Calculated properties

SG4 run on InNiSb (F-43m) finished: average DOS within approximately ±0.2 eV of the Fermi level = 0.374 states/eV per atom, mean magnitude of the group velocity on the Fermi surface = 7.402 10⁵ m/s
TASK run on ZnTa2O6 (P4_2/mnm), Te on the Ta site, sublattice concentration 1/8 finished: total magnetization of the cell = 0.992 μ_B, maximum atom-resolved spin moment = 0.219 μ_B